thermal ALD cycle RuCp2/purge/O<sub>3</sub>/purge for Ru growth on Ru(0001), doses: 10 Pa for 2 s then 100 Pa for 10 s, with 5 s purges by a mean-field microkinetic model on r2SCAN+rVV10//rev-vdW-DF2 (worse than guessing on published processes) (remark: this model missed its lab check; the model has no sink for the precursor's carbon, so any that stays limits growth; self-limited growth) => net Ru GPC at 400 °C 2.0 atoms/nm²
thermal ALD of RuSi on Ru/Si-terminated CsCl-type RuSi(110) from Ru(C6H6)(chd), then SiH3CH3, doses: 10 Pa for 2 s then 100 Pa for 10 s, with 5 s purges, chd: 1,3-cyclohexadiene by a mean-field microkinetic model on optB88-vdW//rev-vdW-DF2 (worse than guessing on published processes) (remark: this model missed its lab check; growth from the precursor alone may be false; the model has no sink for the precursor's carbon, so any that stays limits growth; no growth of RuSi, with solid SiC favoured; that may be false, as this functional puts deposition too far uphill) => net Ru GPC at 300 °C 0.00 atoms/nm², net Si GPC at 300 °C 0.00 atoms/nm²